| crystal | system | theory | a-axis length [Å] | c [Å] | average nearest-neighbor distance at the 4-coordinate dopant site [Å] | volume change per atom [%] |
|---|---|---|---|---|---|---|
| wurtzite AlN | phosphorus at the nitrogen position (P_N), 1 out of 18 | GGA-PBE | 3.176 | 5.103 | 2.215 | 4.101 |